Calculated properties

- Pb$_{2}$GeSe$_{4}$ (space group No. 11): PBEsol calculated band gap E$_{g}$ 0.56 eV; vs measured: Pb2GeSe4 (α, monoclinic): band gap = 1.42 eV